First-principles data

Within HSE06 on r2SCAN geometries, a Zn atom (with a share of the trapped electrons; neighbours O at 1.96, 1.99 and 2.11 Å; nearest metal Ga at 2.46 Å; 3.58 Å from the defect) at interstitial H (charge -1; as a hydroxyl; nearest metals In at 2.6 Å, Zn at 2.6 Å, Ga at 2.7 Å, In at 2.7 Å and In at 2.7 Å) in amorphous form of InGaZnO4 (remark: such values missed their lab check; a learned potential made the glass; metals trap two of the electrons, and in HSE06 such forms are almost never as stable as charge +1) is found to have a ⁶⁷Zn quadrupolar coupling constant C_Q of 18.4 MHz and an EFG asymmetry parameter η of 0.20.